First-principles data

Q: What does AM05 give for Zr3Al (Pmmn)?
A: The calculated band gap is 0.00 eV.
In experiments on Zr3Al (Pm-3m), the band gap is 0 eV (a metal, no gap).

Task: estimate the HSE06 hybrid DFT result for LaFe2Si (No. 166) (remark: doubtful).
Answer: shear modulus (Hill average) 26.24 GPa, Young's modulus (Hill average) 70.43 GPa, elastic constant C11 172.4 GPa, elastic constant C12 54.12 GPa, elastic constant C13 34.17 GPa and elastic constant C33 104.4 GPa

Task: estimate the HSE06 hybrid DFT result for Cs3TaO2S2 (Imm2) (at 2 GPa).
Answer: calculated band gap 4.40 eV

Q: What does r2SCAN meta-GGA give for HfTiRu2 (No. 225) (+1.2% isotropic strain within the (001) plane)?
A: The density is 11.15 g/cm³, the mean distance to the nearest neighbour is 2.747 Å, the shortest distance from Hf to its first shell of neighbours is 2.747 Å, the longest distance from Hf to its first shell of neighbours is 2.747 Å and the strain normal to the (001) plane is -0.605 %.

Task: estimate the r2SCAN meta-GGA result for CsYHgF6 (No. 149) (uniaxially strained by -1% along [0001]).
Answer: energy relative to the unstrained cell 0.087 meV/atom and uniaxial stress, positive in tension -0.125 GPa

Task: estimate the HSE06+BSE result for CsRbLi2BrCl3 (Cm).
Answer: binding energy of the lowest direct exciton 0.998 eV, energy of the lowest bright exciton 4.752 eV and refractive index at 589 nm with excitons 1.722

Q: What does DFT (PBEsol) give for RbCdAsF6 (No. 149) (remark: doubtful)?
A: The electron effective mass is 3.80 electron masses.

Q: What does DFT (PBEsol) give for HgMg3Te4 (No. 38) (remark: without LO-TO splitting)?
A: The highest zone-center phonon is 276 cm⁻¹.